DFT-LDA run on MnFeSb (space group No. 189) finished: V/N = 14.7 Å^3/atom
PET-OMAD-S (machine-learned potential) run on Si2CGe (space group No. 156), (0001)-plane biaxial strain: +2% finished: E_strain = 6.869 meV/atom, avg. in-plane stress (+ = tension) = 3.698 GPa
PET-MAD-S 1.6 (machine-learned potential) run on AlB5N4P2 (space group P3m1) (remark: doubtful: it includes the strain energy of another functional's geometry) finished: formation energy per atom = -0.26 eV atom⁻¹
rev-vdW-DF2 run on WMoTe4 (space group No. 187), (0001)-plane biaxial strain: +3% finished: electron band mass = 0.73 m₀
PET-OMat-S (machine-learned potential) run on Co2NiCu2 (space group No. 156), under uniaxial strain of +1.5% in the [0001] direction finished: V/N = 11.3 Å^3/atom
GFN1-xTB (tight binding) run on WMoS6 (space group No. 38), (001)-plane biaxial strain: +4.5% (remark: doubtful: it relaxed to a cell whose proportions differ from the given one's by over 8%) finished: density of states N(E) averaged over approximately E_F ± 0.2 eV = 0.191 states/eV per atom, E_strain = 43.45 meV/atom, avg. in-plane stress (+ = tension) = 6.959 GPa
DFT-LDA run on rock-salt mercury telluride (space group No. 225) finished: bulk modulus B = 67 GPa; vs observed: HgTe (zincblende, F-43m): bulk modulus 43 GPa
DFT (PBEsol) run on Ni4SiGe (space group No. 187), at the lattice parameters of Pd4SiGe finished: density of states N(E) averaged over approximately E_F ± 0.2 eV = 0.796 states/eV per atom
DFT (PBE) run on Ti4Al2CN (space group No. 164) finished: V/N = 13.6 Å^3/atom
DFT (PBEsol) run on Ni4GeSi3 (space group No. 146), (0001)-plane biaxial strain: +1.5% (remark: doubtful) finished: density of states N(E) averaged over approximately E_F ± 0.2 eV = 0.345 states/eV per atom
DFT (PBEsol) run on MnFeGe (space group No. 194), (0001)-plane biaxial strain: -1% finished: V/N = 11.5 Å^3/atom
DFT (PBE) run on lead bromide (PbBr2), two-dimensional structure finished: electron affinity = 4.27 eV
PET-OMAD-S (machine-learned potential) run on TaVC2 (space group No. 166) finished: V/N = 9.9 Å^3/atom
vdW-DF-cx run on cubic Laves phase NaAu2 (remark: without LO-TO splitting) finished: top zone-centre optical mode = 224 cm⁻¹
Stillinger-Weber (force field) run on CdZnS2 (space group No. 156), (11-20)-plane biaxial strain: -3% finished: V/N = 21.4 Å^3/atom
r2SCAN meta-GGA run on Sr2SnZrO6 (space group No. 123) finished: V/N = 13.8 Å^3/atom
rVV10 run on PbAs2S2Te2 (space group No. 166) finished: theoretical density = 5.946 g/cc, average nearest-neighbor distance = 2.861 Å, a-axis lattice constant = 4.067 Å, unit-cell edge length c = 39.57 Å, mean distance between the arsenic site and the 6 closest atoms = 2.844 Å
rev-vdW-DF2 run on VSeTe (space group No. 187), (0001)-plane biaxial strain: -1.2% finished: density of states N(E) averaged over approximately E_F ± 0.2 eV = 0.709 states/eV per atom, spin polarization ratio near the Fermi energy = -23.25 %, maximum site-projected spin moment = 0.805 μB, E_strain = 2.405 meV/atom, avg. in-plane stress (+ = tension) = -1.264 GPa
DFT (PBEsol) run on CrN (space group I4/mmm), -0.5% biaxial strain in the (001) plane finished: strain along the (001) plane normal = 0.140 %
DFT (PBEsol) run on Cs2BaSnI6 (space group No. 83), (001)-plane biaxial strain: +0.5% finished: calculated minimum direct band gap = 1.579 eV
DFT (PBE) run on FeNi2TeO6 (space group R3), +2% biaxial strain in the (0001) plane, other dimensions held (remark: not the ground state) finished: average nearest-neighbor distance = 2.044 Å, shortest center-to-vertex distance in the Fe coordination polyhedron = 2.014 Å, longest Fe bond length in the first coordination shell = 2.228 Å
DFT-LDA run on SiGe (space group No. 119) finished: V/N = 16.3 Å^3/atom
HSE06@PBE run on cubic KBH4 (space group F-43m) finished: calculated minimum direct band gap = 7.694 eV
GFN1-xTB (tight binding) run on titanium disulfide (TiS2) (space group No. 164) (remark: doubtful: it relaxed to a cell whose proportions differ from the given one's by over 8%) finished: softest optical mode frequency at q = 0 (negative if unstable) = 223.4 cm⁻¹
DFT-LDA run on Ge3Si3N8 (space group No. 5), sheared by +4.5% between the [010] and [001] axes finished: electron band mass = 0.44 m₀
HSE06 hybrid DFT run on Mn2STe (space group No. 8) finished: maximum site-projected spin moment = 4.255 μB
DFT (PBEsol) run on hafnium disulfide (HfS2) (space group No. 225) finished: V/N = 19.5 Å^3/atom
DFT (PBEsol) run on KLiTa2O6 (space group No. 155), under an applied pressure of 1.5 GPa finished: a-axis lattice constant = 5.466 Å, unit-cell edge length c = 13.72 Å, theoretical density = 7.073 g/cc, average nearest-neighbor distance = 2.062 Å, shortest center-to-vertex distance in the O coordination polyhedron = 1.968 Å, longest O bond length in the first coordination shell = 1.997 Å
DFT (PBE) run on Pb2FeBiO6 (space group No. 225) (remark: not the ground state; doubtful) finished: density of states N(E) averaged over approximately E_F ± 0.2 eV = 0.153 states/eV per atom, spin polarization ratio near the Fermi energy = -78.31 %
DFT (PBE) run on Mg3ZnO4 (space group No. 74) finished: formation energy per atom = -2.37 eV atom⁻¹
DFT (PBEsol) run on cubic cadmium telluride, under uniaxial strain of +1% in the [111] direction (remark: doubtful) finished: static ε_r = 12.5; vs observed: unstrained CdTe (zincblende, F-43m): static permittivity 10.2 (300 K)
r2SCAN meta-GGA run on YLuSi2O7 (space group C2), +1.6% uniaxial strain along [001], other dimensions held finished: E_strain = 1.730 meV/atom, uniaxial tensile stress (negative in compression) = 3.298 GPa